DFT results

## α-cristobalite SiO2(101) slab terminated with F at an areal density of 4.9 nm⁻², etch step (*O)2SiF2 + HF(g) + HF(g) → (*O)SiF3 + *OH + HF(g) (HF breaking the Si-O back bond, with a second HF as the proton's relay; once the site has reacted with 1 HF), 1.63 nm² cell
rev-vdW-DF2//r2SCAN+rVV10 results
remark: not checked against measurements; a better way to the gas may need less
desorption energy of the gaseous product: 0.24 eV